Simulation summary

PBEsol ΔSCF on r2SCAN+rVV10 geometries gives a C atom (in C2H4O; bonded to H, O and C, and to O of the surface) of reacted MeCHO (turned into C2H5O2 (with OH from the slab, on Si)) on α-cristobalite SiO2(101) with 4.9 single silanols per nm² (coverage 0.61 per nm²) (remark: not checked against measurements; other products may be lower) a core-level C 1s binding-energy shift (relative to C bonded to H, O and C in gaseous MeCHO) of -0.21 eV.